Calculated properties

- polar orthorhombic HfO<sub>2</sub> in #29, N replacing O, in its lowest form at each charge: HSE06 (remark: not checked against measurements) algebraically smallest eigenvalue of P<sub>ij</sub>, the elastic dipole tensor, in the +1 charge state with E<sub>F</sub> at the valence-band edge (positive if the crystal expands) 1.0 eV, second-largest principal value of the elastic dipole tensor P<sub>ij</sub> at q = +1 with the Fermi level at the valence band edge (positive sign for expansion) 8.1 eV, largest elastic dipole eigenvalue at charge +1, Fermi energy at the valence-band maximum (positive if the lattice expands) 11.3 eV
- 4H-SiC, O interstitial, in the lowest form on its migration path: DD-r2SCAN (remark: unreliable, as a carrier is only weakly bound; not checked against measurements) algebraically smallest eigenvalue of P<sub>ij</sub>, the elastic dipole tensor, in the -2 charge state with E<sub>F</sub> at the valence-band edge (positive if the crystal expands) 11.2 eV, second-largest principal value of the elastic dipole tensor P<sub>ij</sub> at q = -2 with the Fermi level at the valence band edge (positive sign for expansion) 11.2 eV, largest elastic dipole eigenvalue at charge -2, Fermi energy at the valence-band maximum (positive if the lattice expands) 22.2 eV